Within PBE0-D3(BJ)/SMD//B3LYP-D4 with 12 explicit outer waters, the deprotonation of aqueous [Ni(H$_2$O)$_6$]³⁺ to give [Ni(OH)(H$_2$O)$_5$]²⁺ and H⁺ (remark: the same calculation in ωB97M-V/SMD missed its lab check; the method's mean absolute error on like measurements is 2.2 log units; a ligand is largely a radical, so the oxidation state is only formal) is found to have an acid dissociation constant (pKa) at 25 °C of -2.5.
Within ωB97M-V/C-PCM//B3LYP-D4 with no outer waters and a literature proton hydration energy, the deprotonation of [Hf(HO$_2$)(OH)$_3$(H$_2$O)$_2$] to [Hf(O$_2$)(OH)$_3$(H$_2$O)$_2$]⁻ and H⁺ in aqueous solution (ligand, in any protonation state: peroxide) (remark: the same calculation in ωB97M-V/SMD missed its lab check) is found to have an acid dissociation constant (pKa) at 25 °C of 7.2.
the deprotonation of [CrCl$_3$(H$_2$O)$_3$] to [CrCl$_3$(OH)(H$_2$O)$_2$]⁻ and H⁺ in aqueous solution was studied in ωB97M-V/SMD//B3LYP-D4 with no outer waters and a literature proton hydration energy (remark: this method missed its lab check; the method's mean absolute error on like measurements is 4.1 log units), where its acid dissociation constant (pKa) at 25 °C equals 5.0 and its standard Gibbs free energy of reaction at 25 °C equals 28.5 kJ mol⁻¹.
the aqueous equilibrium [CoCl2(H2O)4] ⇌ [CoCl2(OH)(H2O)2]⁻ + H2O + H⁺ was studied in ωB97M-V/C-PCM//B3LYP-D4 with no outer waters and a literature proton hydration energy (remark: the same calculation in ωB97M-V/SMD missed its lab check), where its acid dissociation constant (pKa) at 25 °C equals 10.7.
the aqueous equilibrium [Cu(C2H4NO2)(H2O)4]⁺ ⇌ [Cu(C2H4NO2)(OH)(H2O)2] + H2O + H⁺ (ligand, in any protonation state: glycinate) was studied in ωB97M-V/SMD//B3LYP-D4 with no outer waters and a literature proton hydration energy (remark: this method missed its lab check; the method's mean absolute error on like measurements is 4.1 log units), where its acid dissociation constant (pKa) at 25 °C equals 5.5 and its standard Gibbs free energy of reaction at 25 °C equals 31.4 kJ mol⁻¹.
the deprotonation of [NbO(C$_2$H$_4$NO$_2$)(OH)$_2$(H$_2$O)] to [NbO(C$_2$H$_4$NO$_2$)(OH)$_3$]⁻ and H⁺ in aqueous solution (ligand, in any protonation state: glycinate) was studied in PBE0-D3(BJ)/SMD//B3LYP-D4 with 12 explicit outer waters (remark: the same calculation in ωB97M-V/SMD missed its lab check; the method's mean absolute error on like measurements is 2.2 log units), where its acid dissociation constant (pKa) at 25 °C equals 3.9.
Within ωB97M-V/SMD//B3LYP-D4 with 12 explicit outer waters, the aqueous equilibrium [Ru(HO2)2(H2O)4]⁺ ⇌ [Ru(HO2)2(OH)(H2O)3] + H⁺ (ligand, in any protonation state: peroxide) (remark: this method missed its lab check; the method's mean absolute error on like measurements is 1.6 log units) is found to have an acid dissociation constant (pKa) at 25 °C of 6.7 and a standard Gibbs free energy of reaction at 25 °C of 38.3 kJ mol⁻¹.
Within r2SCAN-D4/SMD//B3LYP-D4 with no outer waters and a literature proton hydration energy, the aqueous equilibrium C6H15NO3 ⇌ C6H14NO3⁻ + H⁺ (ligand, in any protonation state: triethanolamine) (remark: the same calculation in ωB97M-V/SMD missed its lab check; the method's mean absolute error on like measurements is 3.4 log units) is found to have an acid dissociation constant (pKa) at 25 °C of 18.4.